Calculated properties

DFT-LDA run on PtTe (P42/mmc) (remark: doubtful: it includes the strain energy of another functional's geometry) finished: formation energy = -0.15 eV/atom
r2SCAN+D3(BJ) run on CaGa4O7 (C2/c) finished: calculated largest gap near EF = 3.334 eV, calculated ε(lowest unoccupied) − ε(highest occupied) = 3.334 eV
r²SCAN run on CdGaSbTe (R3m) finished: formation energy = -0.35 eV/atom
r2SCAN+D3(BJ) run on Ga₄Se₃S (C2/m), two-dimensional structure, layer number N = 1 finished: cleaving energy = 0.27 J m⁻²
r²SCAN run on LaPd₆Cu₆ (C2/m), neutral Pd vacancy (V_Pd) (site 1 of 3), 26-atom supercell finished: average outward relaxation of the first-neighbor shell around the defect = -0.021 Å, max. displacement of host atoms = 0.226 Å
HSE06+D3(BJ) run on Hf2Sn2S7Se (Pm), Bi substituting for Sn (next to 4 S and 2 Se), 1 in 4 finished: calculated ε(lowest unoccupied) − ε(highest occupied) = 0.000 eV
r²SCAN run on Pd₇CuP₂ (I4/mmm) finished: formation energy = -0.38 eV/atom
GGA-PBEsol run on Co₄Cu (I4/m) finished: polycrystalline transverse sound velocity = 3.309 km s⁻¹, ΘD (elastic) = 501.5 K
r²SCAN run on L12 Pt₃In, vanadium replacing In, site fraction 1/8 finished: density of states N(E) averaged over approximately EF ± 0.4 eV = 0.609 states/eV per atom
r2SCAN+D3(BJ) run on HfSe₅ (Cmcm), two-dimensional structure, layer number N = 1 finished: cleaving energy = 0.29 J m⁻²
HSE run on ScAl2 (P63/mmc), (10-10) surface, 9.2 Å film finished: density of states N(E) averaged over approximately EF ± 0.2 eV = 0.559 states/eV per atom
r²SCAN run on LaYNi₇ (R3m) finished: calculated energy gap = 0.00 eV
GGA-PBEsol run on Pb₈S₅SeTe₂ (P2/m), neutral Se-on-Pb antisite (Se_Pb) (next to 4 S and 2 Te), relative to the pure elements, supercell of 32 atoms finished: formation enthalpy = 1.81 eV
HSE run on AgNCO (P2₁/m), Re replacing Ag (Re_Ag), site fraction 1/8 (remark: doubtful: it includes the strain energy of another functional's geometry) finished: ΔE_sub = 3.47 eV
HSE run on (0 1 0) Al₄GaP₃As₂ surface (Cm), 3.9-Å-thick slab finished: E_vac − E_CBM = 3.46 eV
r²SCAN run on Y₄SiPTe₂ (P2/m), neutral interstitial C (Cᵢ), 32-atom supercell finished: max. displacement of host atoms = 0.285 Å
r²SCAN run on CoPt₅ (P6̄2m) finished: lattice parameter a = 4.756 Å, c = 4.549 Å, density = 19.27 g/cm3, avg. NN distance rNN = 2.730 Å, shortest nearest-neighbor distance = 2.714 Å
GGA-PBEsol run on Pd₂₀Te₇ (R3̄), I replacing Te (I_Te) (12-fold site), site fraction 1/14 finished: density of states N(E) averaged over approximately EF ± 0.4 eV = 0.451 states/eV per atom
HSE run on wurtzite magnesium telluride, Mo replacing Mg (Mo_Mg), site fraction 1/24 finished: calculated ε(lowest unoccupied) − ε(highest occupied) = 1.305 eV, total spin magnetic moment of the cell = 4 Bohr magnetons, highest spin moment of any atom = 3.131 Bohr magnetons
HSE run on MgMnBi2S4Cl2 (C2/m), (010) surface, 7.7 Å film (remark: not the ground state) finished: E_vac − E_CBM = 3.59 eV
r2SCAN+SOC run on W₃Mo (I4/mmm), neutral W vacancy (V_W) (site 1 of 3), 32-atom supercell, W-rich conditions finished: formation enthalpy = 3.61 eV
HSE run on zeta′-Au₅Sn, Y replacing Sn (Y_Sn), site fraction 1/4 finished: density of states N(E) averaged over approximately EF ± 0.4 eV = 0.252 states/eV per atom
r²SCAN run on RbKSc₂As₂O (I4mm) finished: formation energy = -1.72 eV/atom
r²SCAN run on V3Co (Pm-3n), Al substituting for V, 1 in 24 finished: lattice parameter a = 4.619 Å, mean dopant–neighbour distance over the 14 closest atoms = 2.691 Å, change in average atomic volume = 0.197 %
rMS-RPBEl run on (1 0 0) orthorhombic silver indium diselenide surface, 11.0-Å-thick slab finished: ionization potential (IP) = 5.45 eV
r2SCAN+D3(BJ)-ATM+SOC run on Ti₆PdSn (Pm3̄) finished: density of states N(E) averaged over approximately EF ± 0.4 eV = 1.117 states/eV per atom
GGA-PBEsol run on W₅MoIr₅Cu (Pm), neutral Ir-on-W antisite (Ir_W) (site 3 of 5), 24-atom supercell finished: density of states N(E) averaged over approximately EF ± 0.4 eV = 0.611 states/eV per atom
GGA-PBEsol run on NaLi2Sb (Fm-3m), (110) surface, 12.0 Å film finished: E_vac − E_CBM = 3.07 eV
HSE run on H₄FeO₂Br₂ (C2/m) (remark: doubtful) finished: calculated largest gap near EF = 3.341 eV
r2SCAN+SOC run on Hf₅In₃ (Cmmm), neutral In vacancy (V_In) (next to 8 Hf and 4 In), 32-atom supercell finished: density of states N(E) averaged over approximately EF ± 0.4 eV = 0.778 states/eV per atom
PBEsol+SOC run on (1 0 0) PrCuSb₂ surface (P4/nmm), 4.3-Å-thick slab finished: E_surf = 0.86 J m⁻²
HSE run on Mg₆Zn₂SeS₅Te₂ (Fmm2) finished: V/N = 24.7 Å^3/atom